First-principles data

## CaMg2S3 (space group Immm), (010) surface, 13.5 Å film
PBEsol results
VBM depth below vacuum: 5.21 eV